First-principles data

crystal, space group, system, theory, result
Li2Nb3O6H, P-6m2, -, HSE06, theoretical band gap 2.26 eV
V3(BO3)2, Pnnm, -, HSE06, cell volume per atom 9.9 Å³ per atom
CsCu4Sb3, No. 123, -, r2SCAN+rVV10, cell volume per atom 22.5 Å³ per atom
CoAl3, No. 62, "(111) surface plane, treated as non-magnetic", r²SCAN, E_surf 1.58 J/m^2